With r²SCAN, we obtain for a Zn atom (bonded to 4 O; 3.34 Å from the defect) at interstitial H (charge -1; as H on metal; nearest metals Zn at 1.6 Å, Ga at 2.4 Å, Ga at 2.6 Å, Zn at 3.3 Å and Zn at 3.4 Å) in a-InGaZnO₄ (cooling rate 270 K/ps) (remark: such values missed their lab check; a learned potential made the glass; usually not the lowest form at this charge; includes a lasting rearrangement of the glass) a zinc-67 quadrupolar coupling C_Q of 28.7 MHz and an EFG asymmetry parameter η of 0.34.